Calculated properties

- Zr3Pt2In3 (space group P-62m): DFT (r2SCAN) reflectance (450 nm) 53 %, reflectance (550 nm) 54 %, reflectance (633 nm) 58 %, reflectance (650 nm) 59 %
- Ir5Ba2B4 (space group Fmmm, #69): DFT (r2SCAN) interband ε2 (0.5 eV) 26, interband ε2 (0.75 eV) 17, interband ε2 (1 eV) 17, interband ε2 (1.25 eV) 18, interband ε2 (1.5 eV) 20, interband ε2 (2 eV) 18
- RhCdRbBr6 (space group P312, #149): r2SCAN+rVV10 mean Bader charge (Rb) 0.87 e, mean Bader charge (Cd) 1.07 e, mean Bader charge (Rh) 0.76 e, mean Bader charge (Br) -0.45 e
- CsEuB3H12 (space group P2_12_12, #18): DFT (r2SCAN) volume 11.3 Å³ per atom